According to r2SCAN, contact part, rhombohedral Rb2BaFeCrO8 (space group R3m, rhombohedral) has a contact hyperfine field at Fe of 7.0 T.